{"compound": "KBaSc(BO3)2", "space_group": "R3m", "method": "PBEsol", "ρ [g/cc]": 4.11}
{"compound": "Ru2NaP2", "space_group": "I4/mmm", "method": "r2SCAN+rVV10", "ρ [g/cc]": 6.24, "cohesive energy (E_coh) [eV atom⁻¹]": 5.01, "DOS at EF [per eV per atom]": 0.472}
{"compound": "β-K2SO4-type ZnCs2Cl4", "method": "r2SCAN", "ρ [g/cc]": 3.34, "energy relative to competing phases [meV atom⁻¹]": -24, "cohesive energy (E_coh) [eV atom⁻¹]": 3.13, "measured": "density 3.329 g/cm³ (pycnometry)"}
{"compound": "SnPt2Mg2Si", "space_group": "Pmc2_1", "method": "r2SCAN", "ρ [g/cc]": 9.10, "energy relative to competing phases [meV atom⁻¹]": 75, "cohesive energy (E_coh) [eV atom⁻¹]": 4.47, "DOS at EF [per eV per atom]": 0.30}
{"compound": "Yb3GeO", "space_group": "Pnma", "method": "r2SCAN+rVV10", "ρ [g/cc]": 10.12, "energy relative to competing phases [meV atom⁻¹]": -14, "cohesive energy (E_coh) [eV atom⁻¹]": 4.50, "DOS at EF [per eV per atom]": 0.32}
{"compound": "SnBiYTe4", "space_group": "P2_1/m", "method": "r2SCAN+rVV10", "ρ [g/cc]": 6.17, "energy relative to competing phases [meV atom⁻¹]": 47, "cohesive energy (E_coh) [eV atom⁻¹]": 3.62}
{"compound": "Bi2IrHf4Li", "space_group": "I4/mcm", "system": "non-spin-polarized", "method": "r2SCAN", "ρ [g/cc]": 13.07, "cohesive energy (E_coh) [eV atom⁻¹]": 5.33, "DOS at EF [per eV per atom]": 0.763}
{"compound": "ScCu2", "space_group": "I4/mmm", "method": "r2SCAN", "ρ [g/cc]": 6.42, "cohesive energy (E_coh) [eV atom⁻¹]": 4.18, "DOS at EF [per eV per atom]": 0.364}